Computed values

| formula | space group | functional | remark | formation energy [eV/atom] |
|---|---|---|---|---|
| hexagonal NbNi6Si | #187 | vdW-DF-cx | doubtful: it includes the strain energy of another functional's geometry | -0.3 |
| trigonal Hf2TiSe4Te2 | #156 | SG4 | doubtful: it includes the strain energy of another functional's geometry | -1.1 |
| triclinic Al2SeSCl2 | #2 | rMS-RPBEl | doubtful: it includes the strain energy of another functional's geometry | -1.2 |
| rhombohedral Cd2Zn2S3Te | #160 | r²SCAN+D4 | - | -0.8 |
| trigonal Co2InGe2 | #164 | PET-OMat-S (machine-learned potential) | - | -0.1 |
| LaInSe3 | P21/m | PET-OMAD-S (machine-learned potential) | - | -1.1 |
| monoclinic Hg2Pb2AsP2Sb | #5 | hybrid DFT (HSE06) | - | 0.1 |
| rhombohedral Al4BAs3Sb2 | #160 | MS-PBEl | doubtful: it includes the strain energy of another functional's geometry | -0.1 |
| tetragonal MgLa4Al | #123 | DFT (PBEsol) | - | -0.1 |
| monoclinic Sc2TaNbO8 | #5 | DFT (PBEsol) | - | -3.2 |
| tetragonal MgZnRh2N2 | #123 | DFT (r2SCAN) | - | -0.1 |
| Mg2LaNbO6 | I4/m | hybrid DFT (HSE06) | - | -2.5 |